Calculated properties

LDA + Kubo-Greenwood on PBEsol geometries predicts that a random distribution of aluminum vacancies in cobalt aluminide (Pm-3m, #221) (Mott two-current model, 6.1 in every 100 lattice sites, equivalent to 12% of Al sites, spins initialized ferromagnetically, lattice vibrations neglected, direction-averaged) (remark: spin mixing could raise it; not fully relaxed) has a residual resistivity of 51.0 μΩ cm and a residual resistivity per defect concentration of 8.3 μΩ cm per % of sites.